Simulation summary

## PtTe2F in C2/m, at 300 K
r²SCAN+rVV10 results
lattice thermal conductivity: 4.6 W/(m K)
isotopically pure lattice thermal conductivity: 4.6 W/(m K)
lattice thermal conductivity in 100 nm grains: 3.4 W/(m K)
lattice thermal diffusivity: 2.6 mm²/s
isochoric heat capacity: 1.74 MJ/(m³ K)
heat capacity weighted anharmonic linewidth percent of frequency: 1.9

## barium yttrium iron oxide Ba₂YFeO₅ in P2₁/c, No. 14, at T = 300 K
r²SCAN+U results
lattice thermal conductivity (a): 1.9 W/(m K)
lattice thermal conductivity (b): 2.1 W/(m K)
lattice thermal conductivity (c): 1.8 W/(m K)

## barium iron niobium oxide Ba₂FeNbO₆ in P6₃/mmc, No. 194, at T = 300 K
r²SCAN+U results
lattice thermal conductivity (a): 3.0 W/(m K)
lattice thermal conductivity (b): 3.0 W/(m K)
lattice thermal conductivity (c): 2.9 W/(m K)

## AgCu2TaSe4 in P-42m, at 300 K
r²SCAN+rVV10 results
lattice thermal conductivity: 4.1 W/(m K)
isotopically pure lattice thermal conductivity: 4.1 W/(m K)
lattice thermal conductivity in 100 nm grains: 2.0 W/(m K)
lattice thermal diffusivity: 2.5 mm²/s
isochoric heat capacity: 1.63 MJ/(m³ K)
heat capacity weighted anharmonic linewidth percent of frequency: 1.9

## potassium scandium phosphide K₃ScP₂ in Ibam, No. 72, at T = 300 K
r²SCAN+rVV10 results
lattice thermal conductivity: 1.4 W/(m K)
isotopically pure lattice thermal conductivity: 1.4 W/(m K)
lattice thermal conductivity in 100 nm grains: 1.1 W/(m K)
lattice thermal diffusivity: 1.1 mm²/s
isochoric heat capacity: 1.25 MJ/(m³ K)
heat capacity weighted anharmonic linewidth percent of frequency: 3.4

## lutetium bismuth oxide LuBiO₃ in R3c, No. 161, at T = 300 K
r2SCAN results
lattice thermal conductivity: 3.5 W/(m K)
isotopically pure lattice thermal conductivity: 3.5 W/(m K)
lattice thermal conductivity in 100 nm grains: 2.5 W/(m K)
lattice thermal diffusivity: 1.5 mm²/s
isochoric heat capacity: 2.29 MJ/(m³ K)
heat capacity weighted anharmonic linewidth percent of frequency: 4.1

## ZrS in P4/nmm, at 600 K
r2SCAN results
remark: metallic, and in good metals electrons carry most of the heat; the lattice part leaves out scattering by electrons, so may be too high
lattice thermal conductivity (a): 3.2 W/(m K)
lattice thermal conductivity (b): 3.2 W/(m K)
lattice thermal conductivity (c): 0.83 W/(m K)

## Nd2Ta2O7Cl2 in C2/m, at 600 K
r2SCAN results
lattice thermal conductivity: 3.3 W/(m K)
isotopically pure lattice thermal conductivity: 3.3 W/(m K)
lattice thermal conductivity in 100 nm grains: 2.8 W/(m K)
lattice thermal diffusivity: 1.3 mm²/s
isochoric heat capacity: 2.64 MJ/(m³ K)
heat capacity weighted anharmonic linewidth percent of frequency: 4.1

## Dy₄B₆O₁₅ in C2/c, No. 15, at T = 300 K
r2SCAN results
lattice thermal conductivity: 4.1 W/(m K)
isotopically pure lattice thermal conductivity: 4.1 W/(m K)
lattice thermal conductivity in 100 nm grains: 3.1 W/(m K)
lattice thermal diffusivity: 1.6 mm²/s
isochoric heat capacity: 2.57 MJ/(m³ K)
heat capacity weighted anharmonic linewidth percent of frequency: 1.6

## ZnVSiO₅ in P1̄, No. 2, at T = 600 K
r²SCAN+U results
lattice thermal conductivity: 2.7 W/(m K)
isotopically pure lattice thermal conductivity: 2.7 W/(m K)
lattice thermal conductivity in 100 nm grains: 2.4 W/(m K)
lattice thermal diffusivity: 0.79 mm²/s
isochoric heat capacity: 3.40 MJ/(m³ K)
heat capacity weighted anharmonic linewidth percent of frequency: 6.0

## strontium calcium zinc phosphide SrCaZnP₂ in Cmc2₁, No. 36, at T = 300 K
r2SCAN results
lattice thermal conductivity: 2.4 W/(m K)
isotopically pure lattice thermal conductivity: 2.4 W/(m K)
lattice thermal conductivity in 100 nm grains: 1.8 W/(m K)
lattice thermal diffusivity: 1.5 mm²/s
isochoric heat capacity: 1.57 MJ/(m³ K)
heat capacity weighted anharmonic linewidth percent of frequency: 2.0

## ZnIrSbO6 in P42nm, at 300 K
r2SCAN results
lattice thermal conductivity: 18 W/(m K)
isotopically pure lattice thermal conductivity: 18 W/(m K)
lattice thermal conductivity in 100 nm grains: 9.7 W/(m K)
lattice thermal diffusivity: 6.3 mm²/s
isochoric heat capacity: 2.78 MJ/(m³ K)
heat capacity weighted anharmonic linewidth percent of frequency: 0.97